Calculated properties

Ta (Im-3m), randomly placed Sn atoms on Ta sites, 12.0 per 100 lattice sites by PBEsol -> shortest distance from Sn to the nearest Sn 2.92 Å, shortest distance from Sn to the nearest Ta 2.79 Å, shortest distance from Ta to the nearest Ta 2.70 Å